| Compound | Symmetry | Functional | Remark | Enthalpy of mixing ΔH_mix from the Cmmm end members LuTaO4 and LuNbO4 [meV/atom] |
|---|---|---|---|---|
| orthorhombic ordered LuTa0.5Nb0.5O4 | #71 | DFT (PBE) | doubtful: it includes the strain energy of another functional's geometry | -0.447 |